Task: estimate the GGA-PBEsol result for the (110) face of AgMg3Sr4 (P4/mmm) (8.6 Å slab).
Answer: surface energy σ 0.56 J/m²

Task: estimate the r²SCAN result for the (110) face of AlMn2W (Fm-3m) (8.3 Å slab) (remark: doubtful: it includes the strain energy of another functional's geometry).
Answer: surface energy σ 1.77 J/m²

Task: estimate the GGA-PBEsol result for the (100) surface of TaNi4Ga (C2/m) (4.2 Å film).
Answer: surface energy σ 2.06 J/m²

Q: What does PET-OMat-S (machine-learned potential) give for the (11-20) surface of MgAu2ZnAl (P3m1) (6.7 Å film)?
A: The surface energy σ is 0.80 J/m².

Q: What does r²SCAN give for the (010) face of CuCo2Ru3 (Amm2) (3.9 Å slab) (remark: doubtful: it includes the strain energy of another functional's geometry)?
A: The surface energy σ is 2.69 J/m².

Task: estimate the HSE result for the (010) face of BiSrO2Br (P21/m) (6.4 Å slab) (remark: doubtful: the cell's symmetry or starting geometry may have kept it from a lower structure).
Answer: surface energy σ 0.47 J/m²

Task: estimate the r²SCAN result for the (101) surface of W3B2 (P4/mbm) (7.0 Å film).
Answer: surface energy σ 3.48 J/m²

Task: estimate the N12 result for the (010) face of copper indium sulfide (Pnma) (9.5 Å slab) (remark: doubtful: it includes the strain energy of another functional's geometry).
Answer: surface energy σ 0.32 J/m²

Q: What does r²SCAN give for the (110) face of In4MgSr5 (P4/mmm) (11.4 Å slab)?
A: The surface energy σ is 0.57 J/m².

Task: estimate the HSE12s result for the (010) surface of MnFeGe (Pmmn) (9.4 Å film) (remark: doubtful: it includes the strain energy of another functional's geometry).
Answer: surface energy σ 0.95 J/m²

Task: estimate the SevenNet-0+D3(BJ) (machine-learned potential) result for the (010) face of LaO2 (Immm) (13.2 Å slab).
Answer: surface energy σ 0.72 J/m²

Q: What does GGA-PBEsol give for the (100) face of Au6RuHf2 (C2/m) (12.0 Å slab)?
A: The surface energy σ is 1.50 J/m².

Q: What does r²SCAN give for the (100) surface of SnSi4C (Imm2) (7.1 Å film)?
A: The surface energy σ is 1.10 J/m².

Task: estimate the HSE result for the (11-20) face of Al2NiPd3Zr2 (P3m1) (4.2 Å slab) (remark: doubtful: it includes the strain energy of another functional's geometry).
Answer: surface energy σ 1.80 J/m²

Task: estimate the GGA-PBEsol result for the (100) face of Al2La8Ge (C2/m) (8.8 Å slab).
Answer: surface energy σ 1.06 J/m²

Task: estimate the r²SCAN result for the (010) surface of CuBiO2 (C2/m) (9.0 Å film).
Answer: surface energy σ 0.41 J/m²

Task: estimate the HISS+SOC result for the (010) face of SnAu2In2 (P21/m) (7.1 Å slab) (remark: doubtful: it includes the strain energy of another functional's geometry).
Answer: surface energy σ 0.76 J/m²

Q: What does GGA-PBEsol give for the (100) face of SrGeOSe2 (P212121) (7.0 Å slab)?
A: The surface energy σ is 0.45 J/m².

Q: What does GGA-PBEsol give for the (001) face of Ni2PtCo2 (C2/m) (12.1 Å slab)?
A: The surface energy σ is 2.89 J/m².

Task: estimate the HSE result for the (010) face of Ti3Hf2Ge4 (P21/c) (6.8 Å slab) (remark: doubtful: it includes the strain energy of another functional's geometry).
Answer: surface energy σ 2.25 J/m²

Q: What does GGA-PBEsol give for the (010) face of In5P2As2Sb (Cm) (6.5 Å slab)?
A: The surface energy σ is 0.59 J/m².

Task: estimate the HISS+SOC result for the (010) face of AlNi2Hf2Sb (I-42d) (10.5 Å slab) (remark: doubtful: it includes the strain energy of another functional's geometry).
Answer: surface energy σ 2.18 J/m²

Task: estimate the GGA-PBEsol result for the (11-20) face of Ga4MgSr (P-6m2) (11.0 Å slab).
Answer: surface energy σ 0.79 J/m²

Q: What does PET-OMat-S (machine-learned potential) give for the (010) face of SnAu5Y6 (Cmmm) (22.8 Å slab)?
A: The surface energy σ is 0.87 J/m².

Q: What does GGA-PBEsol give for the (110) face of Zn5TiZr4 (P4/mmm) (4.6 Å slab)?
A: The surface energy σ is 1.91 J/m².

Task: estimate the r2SCAN+rVV10 result for the (010) face of CoZrGe (Pnma) (7.8 Å slab).
Answer: surface energy σ 2.54 J/m²

Task: estimate the DFT-LDA result for the (110) face of GaZn2Au (P4/mmm) (9.8 Å slab) (remark: doubtful: it includes the strain energy of another functional's geometry).
Answer: surface energy σ 0.69 J/m²

Task: estimate the r²SCAN result for the (100) face of MgCa2Sr2 (I4/mmm) (8.3 Å slab) (remark: doubtful: it includes the strain energy of another functional's geometry).
Answer: surface energy σ 0.53 J/m²

Task: estimate the r²SCAN result for the (100) face of Ag2GeS2Te (Imm2) (4.1 Å slab).
Answer: surface energy σ 0.25 J/m²

Task: estimate the GGA-PBEsol result for the (100) face of Nb2CaSrO6 (I-42m) (8.4 Å slab).
Answer: surface energy σ 1.33 J/m²

Task: estimate the HSE result for the (10-11) surface of RhPd4 (R-3m) (7.1 Å film) (remark: doubtful: it includes the strain energy of another functional's geometry).
Answer: surface energy σ 1.60 J/m²

Q: What does optB88-vdW give for the (001) surface of Nb2VC2 (C2/m) (5.5 Å film) (remark: doubtful: it includes the strain energy of another functional's geometry)?
A: The surface energy σ is 2.72 J/m².